Calculated properties

h-boron nitride in P6_3/mmc, B-on-N antisite complexed with a C substitutional on N (B_{N}–C_{N}), at the measured lattice, charge 0, spin 1/2, about C1 symmetry, nucleus: N with 3 B at 1.47 to 1.48 Å, 2.76 Å from the atom with the most spin / DD-PBE0 on HSE06 geometries (remark: the sign means little, as η is near 1) / ¹⁴N quadrupole coupling constant e²qQ/h -0.49 MHz